In2AlPSb2 in I-4m2, #119
functional: DFT-LDA
remark: doubtful: the gap is so narrow that the bands may be inverted
electron band mass: 0.03 m_e

TaRuAs in F-43m, #216
functional: MS-B86bl
electron band mass: 0.23 m_e

SnPtS4 in Imma
functional: DFT (PBEsol)
electron band mass: 0.43 m_e

KCd2InSe4 in I-42m, #121
functional: HSE06 hybrid DFT
remark: doubtful: it relaxed to a cell whose proportions differ from the given one's by over 8%
electron band mass: 0.16 m_e